Relaxed structures from a DFT study of these cases:
- C on O's site with added H near the interface of amorphous HfO2 on amorphous In3GaZn2O8
- C on O's site near the interface of amorphous HfO2 on amorphous In3GaZn2O8

They can include metastable forms and reference structures, such as a clean host or a free molecule. Learned potentials proposed many of the starting structures, and made any amorphous part.

A periodic cell (CGa10Hf40In30O159Zn20, charge +5, net moment 1 μB), relaxed in r2SCAN:
260
Lattice="11 0 0 0 11 0 0 0 26.6804" pbc="T T T"
In 1.696 9.268 0.223
O 4.324 5.845 0.352
O 4.999 0.05 0.541
Ga 0.823 4.077 0.752
O 3.431 8.322 0.768
In 9.657 1.845 0.914
O 10.484 5.448 0.91
Zn 4.987 1.856 1.131
O 0.317 7.835 1.18
O 7.024 5.449 1.368
Zn 6.91 7.5 1.536
O 7.415 9.661 1.454
In 9.592 9.377 1.779
In 1.934 0.979 1.863
O 0.581 2.608 1.95
O 0.681 10.29 1.865
Zn 7.202 0.528 2.025
Zn 5.755 4.163 2.02
O 1.919 5.056 1.99
In 4.824 9.551 1.968
In 3.626 6.585 2.13
O 8.774 7.42 2.239
In 8.815 5.217 2.34
O 9.223 0.413 2.397
O 6.426 2.346 2.439
Ga 0.671 6.429 2.39
O 3.54 2.15 2.536
O 9.114 3.181 2.793
O 5.336 7.683 2.82
O 3.081 10.435 3.02
Zn 3.025 3.874 3.228
O 4.617 5.03 3.358
O 2.037 7.303 3.357
O 5.8 10.819 3.464
In 1.463 9.225 3.556
O 10.532 5.749 3.671
Zn 4.222 0.856 3.9
Zn 7.617 2.445 3.935
O 10.306 9.173 3.947
In 10.9 3.55 3.983
In 10.033 0.25 4.313
O 7.853 5.54 4.314
O 0.588 1.538 4.548
In 9.153 7.364 4.46
In 5.815 6.468 4.585
O 1.932 3.913 4.876
O 8.13 0.686 4.96
O 7.223 8.034 4.972
In 6.697 9.951 5.104
O 3.871 6.856 5.643
O 3.569 1.155 5.671
O 7.105 3.058 5.727
O 9.83 3.81 5.77
O 1.785 9.222 5.773
Ga 8.079 4.626 5.938
In 1.881 2.161 6.089
O 4.819 9.594 6.2
In 2.65 5.326 6.274
O 6.218 5.434 6.434
O 9.699 7.623 6.495
Ga 3.487 8.375 6.535
O 0.069 10.522 6.475
C 1.298 10.138 6.562
Zn 5.494 3.489 6.853
Ga 4.364 0.194 7.029
In 7.761 1.392 6.953
Zn 9.431 9.38 7.137
O 7.667 10.206 7.077
O 5.688 1.449 7.284
O 2.064 10.683 7.414
O 3.707 3.965 7.468
O 1.019 5.502 7.476
In 10.586 3.995 7.741
O 8.592 5.083 7.764
O 0.981 2.307 7.966
Zn 6.112 6.345 8.032
Ga 9.049 6.852 7.999
O 9.177 2.223 8.183
O 2.855 8.027 8.214
O 7.465 7.641 8.705
In 10.668 0.751 8.815
In 6.614 9.711 8.836
O 4.549 10.521 8.8
O 6.164 3.598 8.941
Zn 1.444 6.701 8.937
O 10.01 9.768 8.958
Zn 5.552 1.597 9.295
O 10.372 6.915 9.311
O 7.19 0.628 9.537
In 4.259 4.391 9.547
In 2.691 9.687 9.527
Zn 2.093 2.141 9.579
In 8.084 3.65 9.633
O 5.262 6.351 9.762
O 10.148 4.188 9.88
O 1.514 0.285 10.05
O 3.948 2.298 10.056
O 2.615 5.623 10.192
Ga 10.512 8.681 10.349
O 1.345 8.155 10.531
O 10.062 1.095 10.735
Ga 9.818 5.901 10.827
In 7.002 7.154 10.931
O 6.406 9.154 10.86
O 8.016 5.357 11.102
In 3.768 7.167 11.117
O 1.56 2.844 11.314
O 9.113 7.775 11.313
In 8.101 0.744 11.36
O 3.603 9.258 11.441
O 8.267 2.817 11.657
In 10.459 2.976 11.727
Zn 0.676 0.404 11.865
Ga 5.209 10.087 11.877
O 4.054 4.169 12.064
In 1.967 4.763 12.073
O 10.847 9.639 12.098
O 5.608 0.895 12.202
In 3.833 2.079 12.182
O 10.841 5.236 12.213
O 5.438 6.855 12.494
In 1.35 8.319 12.808
Zn 7.985 4.311 12.907
O 2.64 6.624 12.977
O 7.911 10.565 13.008
O 10.769 1.493 13.233
In 9.165 8.82 13.184
Ga 4.958 5.221 13.275
O 2.584 0.921 13.371
O 6.325 4.125 13.749
O 5.196 9.851 13.742
O 10.721 7.473 13.856
O 1.254 3.933 13.953
O 7.754 7.625 14.03
Zn 5.921 8.013 14.083
Hf 6.423 0.418 14.365
O 9.21 4.5 14.383
Hf 10.96 5.562 14.415
Zn 3.322 10.399 14.394
O 2.298 8.732 14.644
Hf 1.212 2.039 14.694
Zn 9.88 0.679 14.865
O 5.152 1.911 15.026
O 4.309 5.356 15.001
O 8.153 0.344 15.423
O 0.6 10.928 15.368
Hf 3.163 7.046 15.457
Zn 8.285 6.719 15.603
O 10.521 2.424 15.71
O 4.942 8.006 15.717
Hf 5.824 3.902 15.758
O 1.489 5.944 15.808
O 2.504 2.366 16.205
O 9.981 5.922 16.243
O 5.895 10.79 16.224
O 7.476 2.74 16.291
O 3.15 10.706 16.312
Hf 9.241 3.828 16.448
O 6.957 5.429 16.379
Hf 1.388 9.725 16.752
Hf 4.353 1.216 16.883
O 7.668 7.952 17.051
O 4.694 3.395 17.325
O 2.546 7.853 17.292
Hf 5.847 8.944 17.274
Hf 7.815 0.901 17.367
O 10.832 8.274 17.374
O 0.148 4.131 17.584
Hf 0.646 6.386 17.668
O 9.532 10.684 17.66
Hf 2.022 3.312 17.901
O 9.245 2.096 18.218
O 8.627 4.633 18.208
O 5.97 1.287 18.332
Hf 9.078 8.804 18.349
Hf 7.09 6.017 18.367
O 5.34 7.394 18.457
O 7.269 10.044 18.542
O 1.323 10.67 18.5
O 4.526 9.926 18.553
O 3.376 1.891 18.678
O 2.208 5.177 18.694
O 0.901 2.142 19.109
Hf 10.507 0.568 19.249
Hf 10.069 3.684 19.439
O 5.994 4.819 19.364
Hf 3.648 8.164 19.431
Hf 5.253 3.007 19.461
O 10.701 5.873 19.499
O 8.374 7.182 19.486
O 1.531 7.721 19.742
O 10.04 9.485 20.005
Hf 2.534 0.685 20.119
Hf 5.934 10.735 20.073
O 6.843 2.425 20.509
Hf 1.565 5.772 20.634
O 4.537 1.056 20.744
O 9.835 1.946 20.689
O 8.736 4.507 20.739
O 3.656 6.572 20.671
O 2.749 9.719 20.756
O 5.119 9.053 20.929
O 0.659 0.193 21.01
O 0.506 3.99 21.029
Hf 9.326 6.349 21.146
O 4.316 3.692 21.167
Hf 0.736 9.073 21.192
O 7.375 10.688 21.406
O 2.322 1.935 21.734
O 0.145 6.97 21.876
Hf 7.509 3.472 21.989
Hf 0.331 2.142 22.072
O 8.044 7.608 22.08
Hf 4.433 5.488 22.237
O 6.444 5.197 22.393
O 2.293 5.591 22.528
Hf 3.936 9.145 22.607
Hf 8.239 9.515 22.65
Hf 4.174 2.166 22.675
O 1.994 8.558 22.823
O 10.253 9.391 22.792
O 4.228 0.043 23.128
O 8.886 5.38 23.102
O 6.226 2.348 23.274
O 8.949 2.593 23.255
O 4.824 7.376 23.288
O 0.646 0.66 23.716
O 4.094 4.058 23.675
O 0.474 3.243 23.809
Hf 7.275 6.592 23.787
Hf 1.411 6.847 23.778
O 7.291 8.641 24.257
O 8.646 10.886 24.269
Hf 9.754 4.173 24.502
O 3.258 1.851 24.595
Hf 7.571 1.675 24.659
Hf 10.546 10.252 24.664
O 10.98 5.888 24.856
O 3.726 9.203 24.873
O 6.157 0.184 24.958
O 5.782 5.821 25.012
O 2.833 6.285 25.053
Hf 1.207 1.908 25.248
O 0.601 8.472 25.231
Hf 4.146 0.116 25.255
O 8.063 3.493 25.466
O 8.446 6.308 25.526
Hf 3.853 4.382 25.636
Hf 4.511 7.407 25.6
Hf 7.321 9.845 26.042
O 10.851 0.588 26.171
O 10.623 3.159 26.202
Zn 6.894 4.791 26.246
Hf 10.14 7.082 26.245
O 9.313 9.082 26.248
O 2.188 3.507 26.318
O 2.379 0.315 26.49
O 6.044 8.31 26.581
O 7.937 0.959 26.65
O 5.261 3.369 26.677

A periodic cell (CGa10Hf40In30O159Zn20, charge +5, net moment 1 μB), relaxed in r2SCAN:
260
Lattice="11 0 0 0 11 0 0 0 26.6804" pbc="T T T"
In 1.714 9.272 0.18
O 4.336 5.807 0.347
O 5.023 0.003 0.482
Ga 0.823 4.097 0.739
O 3.41 8.266 0.741
In 9.617 1.85 0.916
O 10.492 5.446 0.916
Zn 4.935 1.788 1.152
O 0.368 7.806 1.192
O 7.025 5.458 1.383
O 7.405 9.65 1.47
Zn 6.914 7.51 1.563
O 0.612 10.281 1.743
In 9.558 9.409 1.772
In 1.842 0.978 1.907
O 0.557 2.646 1.927
Zn 5.712 4.132 1.88
In 4.777 9.506 1.902
O 1.934 5.032 2.031
Zn 7.184 0.51 2.075
In 3.623 6.538 2.128
O 8.804 7.412 2.211
In 8.835 5.207 2.325
O 9.213 0.425 2.411
O 6.411 2.337 2.37
Ga 0.703 6.417 2.418
O 3.506 2.085 2.554
O 9.094 3.172 2.777
O 5.303 7.653 2.848
O 3.009 10.382 2.938
Zn 3.039 3.809 3.279
O 4.638 4.953 3.308
O 2.066 7.331 3.387
In 1.345 9.236 3.429
O 5.685 10.77 3.37
O 10.562 5.73 3.688
Zn 4.112 0.749 3.924
Zn 7.525 2.49 3.897
In 10.919 3.482 3.931
O 10.27 9.191 3.959
O 0.631 1.313 4.27
O 7.929 5.477 4.309
In 9.874 0.251 4.431
In 5.904 6.308 4.514
In 9.196 7.346 4.46
O 7.863 0.658 4.769
O 1.915 3.676 4.918
O 7.234 7.952 4.888
In 6.692 9.872 4.948
O 1.963 9.23 5.543
O 3.933 6.567 5.622
O 3.484 1.012 5.737
O 7.164 3.035 5.731
O 9.896 3.684 5.746
Ga 8.161 4.573 5.937
Ga 3.615 8.262 5.864
In 1.617 1.75 6.02
O 4.829 9.563 5.984
In 2.625 5.079 6.308
O 6.297 5.397 6.427
O 9.714 7.742 6.492
O 9.934 0.335 6.598
In 7.893 1.3 6.848
C 1.859 9.51 6.814
Zn 5.579 3.483 6.902
Ga 4.529 0.15 6.961
Zn 9.364 9.526 7.043
O 7.441 10.135 7.004
O 5.76 1.452 7.28
O 1.407 10.565 7.266
O 1.009 5.5 7.468
O 3.82 3.998 7.571
O 2.481 8.621 7.559
In 10.571 3.961 7.746
O 8.687 5.133 7.696
O 0.969 2.296 7.923
Zn 6.106 6.309 8.015
Ga 9.051 6.919 7.96
O 9.046 2.356 8.255
In 10.548 0.734 8.674
O 7.453 7.595 8.718
O 4.505 10.381 8.669
In 6.647 9.668 8.848
O 6.171 3.644 9.004
Zn 1.293 6.538 9.027
O 9.845 9.741 8.971
Zn 5.603 1.65 9.264
O 10.324 6.896 9.329
Zn 2.088 2.16 9.525
O 7.145 0.577 9.576
In 4.273 4.395 9.621
In 2.692 9.777 9.56
In 8.098 3.654 9.661
O 5.194 6.417 9.725
O 10.174 4.227 9.913
O 1.472 0.33 9.976
O 3.958 2.249 10.044
O 2.596 5.626 10.202
O 1.421 8.175 10.212
Ga 10.515 8.665 10.271
O 10.054 1.092 10.658
Ga 9.775 5.908 10.869
In 6.972 7.139 10.921
O 6.345 9.125 10.863
O 7.982 5.345 11.131
In 3.733 7.203 11.139
O 1.582 2.854 11.29
O 9.101 7.771 11.306
In 8.118 0.736 11.352
O 3.555 9.311 11.479
O 8.296 2.805 11.687
In 10.478 2.957 11.691
Zn 0.626 0.384 11.768
Ga 5.204 10.099 11.896
O 4.053 4.175 12.047
O 10.926 9.559 12.014
In 1.953 4.762 12.084
O 5.622 0.899 12.236
In 3.829 2.069 12.161
O 10.838 5.273 12.24
O 5.41 6.849 12.493
Zn 7.989 4.287 12.932
O 2.594 6.652 12.946
In 1.356 8.348 12.911
O 7.944 10.551 13.002
O 10.799 1.453 13.191
In 9.161 8.8 13.158
Ga 4.96 5.213 13.278
O 2.624 0.935 13.406
O 6.317 4.112 13.757
O 5.209 9.841 13.755
O 10.708 7.506 13.907
O 1.249 3.934 13.956
O 7.754 7.596 14.016
Zn 5.929 8.002 14.083
Hf 6.431 0.421 14.37
O 9.21 4.511 14.401
Hf 10.959 5.571 14.428
Zn 3.349 10.41 14.419
Hf 1.221 2.03 14.681
O 2.331 8.726 14.714
Zn 9.889 0.664 14.841
O 5.167 1.906 15.048
O 4.301 5.355 15
O 8.161 0.358 15.416
O 0.607 10.907 15.354
Hf 3.192 7.045 15.531
Zn 8.281 6.712 15.604
O 10.516 2.408 15.681
O 4.972 8.001 15.73
Hf 5.825 3.897 15.77
O 1.491 5.958 15.812
O 2.496 2.358 16.204
O 5.907 10.785 16.228
O 7.479 2.744 16.3
O 9.981 5.92 16.258
O 3.155 10.705 16.332
O 6.946 5.435 16.386
Hf 9.251 3.817 16.452
Hf 1.389 9.725 16.759
Hf 4.361 1.211 16.894
O 7.682 7.953 17.052
O 4.68 3.4 17.329
O 2.58 7.852 17.34
Hf 5.864 8.947 17.289
Hf 7.823 0.898 17.366
O 10.849 8.269 17.38
O 0.15 4.119 17.579
Hf 0.634 6.369 17.679
O 9.542 10.681 17.655
Hf 2.028 3.305 17.903
O 9.253 2.092 18.216
O 8.63 4.629 18.208
O 5.977 1.29 18.332
Hf 7.096 6.017 18.372
Hf 9.089 8.803 18.35
O 5.351 7.397 18.467
O 7.281 10.048 18.548
O 1.327 10.672 18.503
O 4.536 9.93 18.561
O 3.379 1.885 18.681
O 2.201 5.176 18.692
O 0.905 2.139 19.112
Hf 10.51 0.566 19.253
Hf 10.068 3.682 19.446
O 5.997 4.819 19.363
Hf 3.643 8.167 19.431
Hf 5.256 3.007 19.464
O 10.697 5.868 19.501
O 8.38 7.185 19.489
O 1.525 7.721 19.756
O 10.045 9.489 20.003
Hf 2.536 0.683 20.123
Hf 5.938 10.739 20.081
O 6.846 2.427 20.509
Hf 1.563 5.773 20.638
O 4.54 1.061 20.745
O 9.836 1.946 20.69
O 8.736 4.508 20.743
O 3.654 6.572 20.664
O 2.748 9.716 20.759
O 5.123 9.062 20.942
O 0.661 0.192 21.013
O 0.506 3.99 21.03
O 4.311 3.698 21.158
Hf 9.321 6.351 21.155
Hf 0.732 9.072 21.202
O 7.384 10.697 21.405
O 2.319 1.942 21.729
O 0.139 6.967 21.881
Hf 7.505 3.475 21.993
Hf 0.331 2.142 22.077
O 8.038 7.614 22.083
Hf 4.435 5.496 22.23
O 6.445 5.207 22.387
O 2.293 5.597 22.529
Hf 3.928 9.146 22.61
Hf 4.17 2.176 22.671
Hf 8.227 9.522 22.659
O 1.987 8.554 22.83
O 10.242 9.394 22.792
O 4.198 0.048 23.12
O 8.884 5.389 23.107
O 6.218 2.357 23.268
O 8.938 2.601 23.261
O 4.817 7.375 23.291
O 0.646 0.663 23.715
O 4.097 4.067 23.659
O 0.466 3.25 23.807
Hf 7.276 6.599 23.786
Hf 1.403 6.842 23.787
O 7.276 8.643 24.267
O 8.638 10.894 24.261
Hf 9.751 4.175 24.51
O 3.256 1.877 24.591
Hf 7.558 1.677 24.661
Hf 10.53 10.264 24.666
O 6.147 0.181 24.915
O 10.973 5.895 24.874
O 3.719 9.203 24.878
O 5.787 5.816 25.008
O 2.828 6.282 25.057
Hf 4.134 0.128 25.24
O 0.583 8.475 25.23
Hf 1.196 1.914 25.255
O 8.053 3.495 25.477
O 8.445 6.31 25.537
Hf 3.859 4.353 25.624
Hf 4.505 7.393 25.594
Hf 7.286 9.858 26.054
O 10.825 0.611 26.155
O 10.609 3.163 26.2
Zn 6.949 4.854 26.24
O 2.172 3.526 26.305
Hf 10.142 7.098 26.272
O 9.294 9.086 26.25
O 2.374 0.337 26.489
O 7.919 0.938 26.636
O 6.021 8.303 26.607
O 5.227 3.307 26.666

A periodic cell (CGa10Hf40In30O159Zn20, charge +6), relaxed in HSE06:
260
Lattice="11 0 0 0 11 0 0 0 26.6804" pbc="T T T"
O 5.232 3.405 0.062
In 1.688 9.264 0.234
O 4.312 5.873 0.365
O 4.974 0.074 0.59
Ga 0.822 4.06 0.776
O 3.42 8.342 0.796
In 9.677 1.822 0.911
O 10.493 5.447 0.933
Zn 4.951 1.879 1.177
O 0.31 7.834 1.198
O 7.043 5.457 1.392
O 7.429 9.657 1.457
Zn 6.904 7.511 1.557
In 9.585 9.371 1.781
In 1.936 0.968 1.855
O 0.676 10.286 1.878
Zn 7.185 0.533 1.988
O 0.581 2.587 1.969
Zn 5.757 4.175 2.023
O 1.915 5.042 2.018
In 4.799 9.559 1.987
In 3.626 6.593 2.14
O 8.772 7.428 2.287
O 9.218 0.413 2.396
In 8.822 5.223 2.358
Ga 0.668 6.418 2.394
O 6.418 2.343 2.465
O 3.507 2.14 2.585
O 9.126 3.196 2.829
O 5.322 7.695 2.842
O 3.052 10.432 3.049
Zn 3.022 3.881 3.256
O 4.617 5.043 3.37
O 2.034 7.301 3.35
In 1.447 9.206 3.544
O 5.782 10.808 3.489
O 10.535 5.747 3.685
Zn 4.197 0.837 3.929
Zn 7.62 2.441 3.941
In 10.893 3.566 4.006
O 10.305 9.183 3.959
In 10.018 0.245 4.287
O 7.863 5.548 4.338
In 9.142 7.369 4.468
O 0.524 1.553 4.585
In 5.815 6.463 4.593
O 1.94 3.884 4.933
O 8.135 0.654 4.979
O 7.211 8.032 4.983
In 6.685 9.937 5.104
O 3.572 1.183 5.718
O 7.135 3.049 5.749
O 3.861 6.834 5.68
O 9.851 3.829 5.799
O 1.77 9.208 5.773
Ga 8.092 4.625 5.948
In 1.84 2.108 6.081
O 4.796 9.596 6.184
In 2.67 5.294 6.317
O 6.228 5.43 6.435
O 9.669 7.622 6.501
Ga 3.468 8.374 6.524
O 0.066 10.505 6.476
C 1.287 10.12 6.558
In 7.77 1.38 6.947
Zn 5.526 3.487 6.886
Ga 4.386 0.189 7.036
Zn 9.423 9.379 7.148
O 7.648 10.201 7.093
O 5.713 1.437 7.302
O 2.055 10.667 7.398
O 3.764 4.007 7.524
O 1.043 5.471 7.506
In 10.593 3.989 7.754
O 8.593 5.079 7.773
O 0.987 2.292 7.96
Zn 6.131 6.337 8.035
Ga 9.051 6.843 8.008
O 9.186 2.181 8.178
O 2.857 8.038 8.209
O 7.47 7.645 8.702
In 10.681 0.744 8.833
O 4.566 10.502 8.79
In 6.637 9.716 8.863
O 6.194 3.575 8.979
Zn 1.467 6.694 8.951
O 10.021 9.771 8.962
Zn 5.574 1.588 9.314
O 10.373 6.903 9.314
In 2.705 9.675 9.524
O 7.198 0.604 9.591
Zn 2.108 2.122 9.587
In 8.107 3.638 9.646
In 4.293 4.38 9.584
O 5.282 6.331 9.768
O 10.147 4.171 9.868
O 1.524 0.265 10.038
O 3.963 2.296 10.07
O 2.655 5.616 10.197
Ga 10.519 8.672 10.346
O 1.346 8.155 10.522
O 10.081 1.097 10.739
Ga 9.822 5.888 10.825
In 7.01 7.134 10.927
O 6.411 9.121 10.854
O 8.027 5.351 11.094
In 3.794 7.147 11.128
O 1.556 2.853 11.291
O 9.115 7.766 11.3
In 8.138 0.748 11.387
O 3.644 9.228 11.394
O 8.298 2.814 11.654
In 10.482 2.971 11.74
Zn 0.68 0.388 11.873
Ga 5.232 10.064 11.881
O 4.064 4.15 12.072
In 1.981 4.747 12.063
O 10.856 9.615 12.096
O 5.606 0.873 12.2
In 3.866 2.072 12.196
O 10.851 5.209 12.191
O 5.455 6.831 12.491
In 1.34 8.278 12.802
Zn 7.984 4.29 12.921
O 2.644 6.608 12.924
O 7.925 10.551 13.001
O 10.785 1.491 13.235
In 9.168 8.797 13.167
Ga 4.958 5.21 13.288
O 2.607 0.924 13.354
O 5.208 9.837 13.736
O 6.32 4.11 13.752
O 10.716 7.441 13.823
O 1.268 3.922 13.93
O 7.769 7.642 14.05
Zn 5.929 7.998 14.095
Hf 6.431 0.403 14.379
O 9.225 4.479 14.379
Hf 10.967 5.535 14.406
Zn 3.324 10.39 14.404
O 2.318 8.71 14.598
Hf 1.231 2.027 14.696
Zn 9.901 0.688 14.909
O 5.17 1.895 15.03
O 4.321 5.365 15.005
O 8.159 0.356 15.425
O 0.626 10.93 15.376
Hf 3.165 7.055 15.475
Zn 8.291 6.726 15.624
O 10.551 2.438 15.709
O 4.948 8.004 15.728
Hf 5.84 3.898 15.77
O 1.491 5.939 15.789
O 2.513 2.364 16.211
O 9.993 5.91 16.228
O 5.905 10.785 16.234
O 7.486 2.739 16.304
O 3.159 10.698 16.318
O 6.972 5.422 16.389
Hf 9.25 3.823 16.462
Hf 1.396 9.726 16.783
Hf 4.361 1.218 16.892
O 7.673 7.943 17.079
O 4.714 3.371 17.322
O 2.519 7.859 17.27
Hf 5.851 8.938 17.291
Hf 7.817 0.9 17.377
O 10.828 8.269 17.389
O 0.15 4.133 17.592
Hf 0.638 6.372 17.653
O 9.528 10.687 17.679
Hf 2.019 3.307 17.907
O 9.256 2.1 18.219
O 8.648 4.645 18.212
O 5.974 1.278 18.348
Hf 7.103 6.015 18.381
Hf 9.082 8.806 18.374
O 5.349 7.393 18.473
O 1.326 10.678 18.515
O 4.538 9.914 18.572
O 7.269 10.042 18.55
O 3.383 1.899 18.689
O 2.202 5.177 18.684
O 0.907 2.145 19.12
Hf 10.511 0.575 19.264
O 6.004 4.802 19.351
Hf 5.264 2.998 19.479
Hf 10.076 3.69 19.451
O 10.718 5.886 19.506
O 8.383 7.183 19.507
Hf 3.686 8.165 19.491
O 1.573 7.735 19.776
O 10.058 9.495 20.014
Hf 2.537 0.695 20.133
Hf 5.931 10.73 20.081
O 6.846 2.418 20.529
Hf 1.578 5.781 20.632
O 9.847 1.955 20.696
O 8.738 4.509 20.746
O 3.672 6.54 20.681
O 4.538 1.05 20.756
O 2.755 9.738 20.788
O 5.106 9.041 20.949
O 0.666 0.206 21.018
O 0.51 3.998 21.032
O 4.349 3.685 21.198
Hf 9.34 6.345 21.156
Hf 0.749 9.08 21.205
O 7.368 10.657 21.412
O 2.332 1.942 21.748
O 0.16 6.974 21.882
Hf 7.51 3.476 22.003
Hf 0.344 2.153 22.076
O 8.066 7.599 22.105
Hf 4.432 5.481 22.267
O 6.448 5.203 22.416
O 2.298 5.59 22.533
Hf 3.932 9.157 22.639
Hf 4.183 2.163 22.696
Hf 8.243 9.508 22.663
O 1.997 8.56 22.843
O 10.257 9.394 22.804
O 8.89 5.369 23.109
O 4.245 0.05 23.161
O 6.234 2.346 23.296
O 8.937 2.599 23.278
O 4.813 7.383 23.309
O 0.646 0.665 23.725
O 4.096 4.05 23.704
O 0.462 3.239 23.825
Hf 7.288 6.583 23.796
Hf 1.417 6.842 23.777
O 7.302 8.63 24.27
O 8.646 10.874 24.286
Hf 9.746 4.175 24.522
O 3.257 1.842 24.62
Hf 7.575 1.675 24.673
Hf 10.555 10.255 24.666
O 10.992 5.887 24.865
O 3.729 9.211 24.89
O 6.162 0.185 25.005
O 5.787 5.832 25.031
O 2.842 6.287 25.059
O 0.607 8.475 25.249
Hf 4.152 0.119 25.284
Hf 1.209 1.914 25.25
O 8.058 3.488 25.486
O 8.469 6.287 25.532
Hf 4.516 7.417 25.606
Hf 3.843 4.402 25.657
Hf 7.34 9.832 26.043
O 10.86 0.588 26.173
O 10.621 3.156 26.225
O 2.183 3.51 26.333
Zn 6.901 4.802 26.263
Hf 10.156 7.077 26.251
O 9.326 9.069 26.264
O 2.374 0.302 26.512
O 6.04 8.325 26.595
O 7.956 0.957 26.664
